Crystal; Symmetry; Case; Functional; Remark; top zone-centre optical mode [1/cm]
NiFe₂Mn₃; P3m1, no. 156; -; PET-OMat-S (machine-learned potential); without LO-TO splitting; 267
BaSeBr; Immm; -; PET-OMAD-S (machine-learned potential); without LO-TO splitting; 274
Ir₈Nb; I4/mmm, no. 139; -; GFN1-xTB (tight binding); without LO-TO splitting; 171
PdPtGe₂Si₂; R3̄m, no. 166; -; MACE-MPA-0 (machine-learned potential); without LO-TO splitting; 233
Zn4Mg3Se3Te4; R3m; -; PET-MAD-S 1.6 (machine-learned potential); without LO-TO splitting; 331
SbSc3Se6; P21/m; -; PET-OMat-S+D3(BJ) (machine-learned potential); without LO-TO splitting; 276
HfCaN₂; Pmmn, no. 59; -; BLYP; without LO-TO splitting; 736
Al₄CuScGe₂; R3̄m, no. 166; -; DFT-PBEsol; without LO-TO splitting; 316
GaPd₂Zr; P6₃/mmc, no. 194; -; PET-MAD-S 1.6 (machine-learned potential); without LO-TO splitting; 212
Al₂NiSr; Cmcm, no. 63; -; MACE-MPA-0 (machine-learned potential); without LO-TO splitting; 316
Fe₂ZnSe₄; C2/m, no. 12; -; DFT (r2SCAN); "doubtful: the cell isn't fully relaxed; without LO-TO splitting"; 323
CoIr₂W; Amm2, no. 38; -; DFT-PBEsol; without LO-TO splitting; 237
C17H22B10; P-1; at 0.5 GPa; r2SCAN+D3(BJ); without LO-TO splitting; 3225
C₂₆H₁₀F₄S₄; P2₁/c, no. 14; at a pressure of 0.5 GPa; rVV10; without LO-TO splitting; 3155
TaTi₄C₅; I4/m, no. 87; -; DFT-PBEsol; without LO-TO splitting; 706
FeSc₂Mg; P4/mmm, no. 123; +2% (001) biaxial strain; SevenNet-0 (machine-learned potential); without LO-TO splitting; 203
Au₂U; P6/mmm, no. 191; -; DFT-PBEsol; "not the ground state; without LO-TO splitting"; 148
ZnSiSbP; I212121; -; DFT-PBEsol; without LO-TO splitting; 422
CuAgCs₂Te₂; P6̄m2, no. 187; -; AM05; without LO-TO splitting; 176
GaAl₂PAs₂; Imm2, no. 44; [100], [001] shear strain component = +2.25%; DFT-PBEsol; without LO-TO splitting; 424
SnZrPb₂O₆; P4mm, no. 99; -; MACE-MPA-0 (machine-learned potential); without LO-TO splitting; 683
Cd₂CaSSe₂; Imm2, no. 44; -; DFT-PBEsol; without LO-TO splitting; 280
Pd2AuSn; P4/mmm; -; DFT-PBEsol; without LO-TO splitting; 190
Ru2CoAl3; Cmmm; -; SevenNet-0 (machine-learned potential); without LO-TO splitting; 304
NaRb₂P; P6₃/mmc, no. 194; -; SevenNet-0 (machine-learned potential); without LO-TO splitting; 161
C₄H₁₁NO₂Te; Pmn2₁, no. 31; at a pressure of 3 GPa; rVV10; without LO-TO splitting; 3275
Ag₄NiMgSi₂S₈; Amm2, no. 38; -; PET-OMat-S (machine-learned potential); without LO-TO splitting; 478
ordered Cd₀.₂Hg₀.₈S; I4̄, no. 82; -; PET-OMAD-S (machine-learned potential); without LO-TO splitting; 281
Al₂PtRh; P4/mmm, no. 123; -; PET-OMat-S (machine-learned potential); without LO-TO splitting; 313
NiCoIn₂Sb₂; R3m, no. 160; -; MACE-MPA-0 (machine-learned potential); without LO-TO splitting; 172
kotulskite (PdTe); P63/mmc; +2.25% shear strain between [1-100] and [0001]; hybrid DFT (HSE06); without LO-TO splitting; 174
NiMo₈; I4/mmm, no. 139; -; DFT-PBEsol; without LO-TO splitting; 247